First-principles data

formula  space group  theory  result
ZnSiAsP  Cc, monoclinic  r2SCAN+SOC  intrinsic conductivity per unit relaxation time (σ/τ) at T = 900 K 0.0013 ×10¹⁸ per Ω m s
Sr2MgAsP  Cmc2_1, orthorhombic  HSE06+SOC  relaxation-time-normalized electrical conductivity of the undoped crystal parallel to the a axis at 900 K 0.00017 ×10¹⁸ per Ω m s; intrinsic b-axis conductivity normalised by the relaxation time τ at 900 K 3.1e-05 ×10¹⁸ per Ω m s; intrinsic electrical conductivity in the c direction divided by the relaxation time at 900 K 5.4e-05 ×10¹⁸ per Ω m s